{"formula": "OH/NH-terminated β-Si3N4(0001) (6.0 OH/nm², 6.0 NH/nm²)", "case": "etch step (*N)2(*NH)SiF + HF(g) + HF(g) → (*N)2SiF2···*NH2 + HF(g) (HF adding across the Si-N back bond (to *NH), with a second HF as the proton's relay), 1.50 nm² surface cell", "xc": "r²SCAN+rVV10", "remark": "not checked against measurements; the surface is metastable, as it has a lower form", "total adsorption energy of the two co-adsorbed reactants (negative for exothermic adsorption) [eV]": -1.12, "ΔE (separated reactants → separated products) [eV]": 0.19, "energy of the adsorbed products relative to the separated reactants [eV]": -0.51, "E_des of the gaseous product [eV]": 0.71}